First-principles data

With r²SCAN+rVV10, we obtain for the reaction Al-O + CH3OH → Al-OCH3 + H-O of one molecule with one Al-O bond in Al<sub>2</sub>O<sub>3</sub> glass (at the saddle point for one 2.08 Å bond chosen for a low-lying saddle, Al under attack bound to 5 O, departing O bound to 3 Al at 88° and 125° from the bond) (remark: a learned potential made the glass; other bonds change too; the attacked bond doesn't fully break; a higher saddle may lie on the way) a net Bader charge of the aluminum atom under attack of 2.51 e, a Bader charge of the leaving oxygen of -1.57 e, a Bader charge on the O atom of the molecule of -1.36 e and an atoms-in-molecules (AIM) net charge of the transferred hydrogen of 0.61 e.

With r²SCAN+rVV10, we obtain for the reaction Al-O + NH3 → Al-NH2 + H-O of one molecule with one Al-O bond in amorphous Zr2Al2O7 (at one 1.79 Å bond picked for a low product, with the attacked Al bonded to 4 O, and the leaving O to 2 Al and 1 Zr at angles of 112° and 135° to the bond, at the transition state) (remark: a learned potential made the glass; other bonds change too; the attacked bond doesn't fully break) a net Bader charge of the aluminum atom under attack of 2.49 e, a Bader charge of the leaving oxygen of -1.46 e, a Bader charge on the N atom of the molecule of -1.60 e and an atoms-in-molecules (AIM) net charge of the transferred hydrogen of 0.61 e.